Calculated properties

Boltzmann equation in r2SCAN gives Rb5AlO4 (space group No. 14) (temperature: 100) a mean lattice thermal conductivity at 100 K by the Boltzmann equation in r2SCAN of 1.17 W/(m K), a lattice thermal conductivity in its worst direction at 100 K by the Boltzmann equation in r2SCAN of 1.11 W/(m K), a ratio of the best direction's lattice thermal conductivity to the worst's at 100 K by the Boltzmann equation in r2SCAN of 1.11, a mean width of the phonons, as a share of their frequency, at 100 K by the Boltzmann equation in r2SCAN of 1.63 % and a share of the lattice thermal conductivity that is tunnelling between modes at 100 K by the Boltzmann equation in r2SCAN of 12.71 %.